DFT results

## beta-Ga2O3 (space group C2/m), Mo on Ga's site, charge 0, spin 3/2, on the Ga site with 6 O at a mean 2.00 Å, about Cs symmetry, nucleus: Ga with 4 O at 1.83 to 1.87 Å, 3.43 Å from the atom with the most spin, mean of 2 alike
r2SCAN on HSE06 geometries results
remark: the isotropic part lacks core polarization; in a test radical the isotropic part was over 25% off the all-electron value
A_iso(⁶⁹Ga): 15.9 MHz
dipolar hyperfine coupling T(⁶⁹Ga) (A∥ = A_iso + 2T): 0.68 MHz

## wurtzite gallium nitride, cadmium–sulfur defect pair (Cd_Ga–S_N), charge +1, spin 1/2, about C1 symmetry, nucleus: Ga with 4 N at 1.93 to 1.95 Å, 1.95 Å from the atom with the most spin, the higher in isotropic coupling's size of 2 such
HSE06 hybrid DFT results
remark: the isotropic part lacks core polarization
A_iso(⁶⁹Ga): -95.1 MHz
dipolar hyperfine coupling T(⁶⁹Ga) (A∥ = A_iso + 2T): 2.02 MHz

## zinc-blende GaAs (space group F-43m), Pt on Ga's site, charge 0, spin 3/2, about Td symmetry, nucleus: Ga with 4 As at 2.45 to 2.46 Å, 6.92 Å from the atom with the most spin, mean of 12 alike
DD-PBE0 on HSE06 geometries results
remark: the ground state is unsure; the isotropic part lacks core polarization
A_iso(⁶⁹Ga): 1.65 MHz
dipolar hyperfine coupling T(⁶⁹Ga) (A∥ = A_iso + 2T): 0.22 MHz